Simulation summary

Calculations on the etch step (*CH2)SiF(CH3)2 + HF(g) + NH3(g) → *CH3 + NH3(g) + SiF2(CH3)2(g) (HF breaking the last Si-C back bond, with NH3 as the proton's relay) on (101)-oriented α-cristobalite SiO2 with 4.9 single surface silanol groups per square nanometer (simulation cell of 1.63 nm²) with HSE06-D3(BJ)//r2SCAN+rVV10 (remark: r2SCAN+rVV10 missed its lab check on barriers; a higher saddle may lie on the way) yield an activation barrier (from the adsorbed state) of 1.71 eV, a transition-state energy (relative to the separated reactants) of 0.20 eV, a reverse barrier (from the adsorbed products) of 2.31 eV and an overall barrier (largest rise from any state to a later one, desorption included) of 1.71 eV.
Calculations on the reaction GeH2* → Ge* + H2(g) (elimination from an adsorbed fragment; the group's H leaves with one of its own H atoms) bridging neighbouring atoms of two dimers in one row (Ge and Ge) on otherwise H-covered Ge(001)-2×1 (2.56 nm² cell) with r2SCAN+rVV10 (remark: not checked against measurements) yield an activation barrier of 1.60 eV and a reverse barrier (from the adsorbed products) of 1.05 eV.
Calculations on the reaction N-SiF3* + NH3 → N-SiF2(NH2)* + HF (co-reactant's ligand exchange; following N-H* + SiF4 → N-SiF3* + HF; the grafted Si is bonded to one NH of the surface) on (0001) face of β-Si3N4 bearing 6.0 NH2 and 6.0 NH per 100 Å² (in-plane supercell area of 1.50 nm²) with HSE06-D3(BJ)//r2SCAN+rVV10 with a CCSD(T) cluster correction (remark: r2SCAN+rVV10 missed its lab check on barriers) yield an activation barrier (from the adsorbed state) of 1.00 eV, a transition-state energy (relative to the separated reactants) of 0.53 eV, a reverse barrier (from the adsorbed products) of 0.30 eV and an overall barrier (largest rise from any state to a later one, desorption included) of 1.34 eV.
Calculations on the reaction Si(SiH3)4(g) + H* → Si(SiH3)3* + SiH4(g) (exchange with a surface group; the two bonds swap partners) at a surface Si atom on H-passivated Si(001)-2×1 (in-plane supercell area of 2.36 nm²) with r2SCAN+rVV10 (remark: not checked against measurements) yield an activation barrier (from the adsorbed state) of 2.65 eV, a transition-state energy (relative to the separated reactants) of 2.12 eV, a reverse barrier (from the adsorbed products) of 2.68 eV and an overall barrier (largest rise from any state to a later one, desorption included) of 2.65 eV.
With r2SCAN+rVV10, we obtain for the reaction Ge2H6(g) → Ge2H5* + H* (dissociative adsorption) at neighbouring atoms of two dimers in one row (bare Ge and bare Ge) on 2×1 reconstruction of the clean Si(001) surface (A = 2.36 nm² per surface cell) (remark: this method missed its lab check on barriers) an activation barrier (from the adsorbed state) of 0.34 eV.
Calculations on the reaction Zr(NEtMe)4 → Zr(NEtMe)3* + NEtMe* (dissociative adsorption) on bare TiN(100) (1.16 nm² cell) with rev-vdW-DF2//r2SCAN+rVV10 (remark: r2SCAN+rVV10 missed its lab check on barriers; a higher saddle may lie on the way; crowded by its periodic images; the saddle covers only a later part of the step) yield an activation barrier (from the adsorbed state) of 1.04 eV, a transition-state energy (relative to the separated reactants) of -1.45 eV and an overall barrier (largest rise from any state to a later one) of 1.04 eV.
With RPBE//r2SCAN+rVV10, we obtain for the etch step Cl2(g) → Cl (on 1 Hf and 1 O) + Cl (on 1 Hf), with the surface's Hf-O parted (Cl2 breaking its Cl-Cl bond) on clean (-111)-oriented slab of monoclinic HfO2 (surface area of 1.31 nm² per cell) (remark: not checked against measurements; a higher saddle may lie on the way; the saddle covers only a later part of the step) an activation barrier (from the adsorbed state) of 0.55 eV and a transition-state energy (relative to the separated reactants) of 0.56 eV.